Simulation summary

NSc$_2$ (I4$_1$/amd, No. 141) by HSE → min. optical phonon freq. at Γ (imag. as negative) 198.2 cm-1
Ti2Nb5 (R-3m) by r²SCAN → min. optical phonon freq. at Γ (imag. as negative) 57.03 cm-1